DFT results

formula	system	functional	r_Si–Br (breaking bond) [angstrom]	bond order (Mayer) of the Si–Br bond undergoing cleavage	r_Al–C (breaking bond) [angstrom]	bond order (Mayer) of the Al–C bond undergoing cleavage	interatomic distance R(Si-C) of the incipient bond [angstrom]	forming-bond Si-C Mayer BO
transition state for gas-phase ligand exchange between SiBr2(CH3)2 and Al(CH3)3 to give SiBr(CH3)3 and Al(CH3)2Br	via the spin-singlet route	ωB97X-D3(BJ)	2.52	0.61	2.15	0.48	2.13	0.71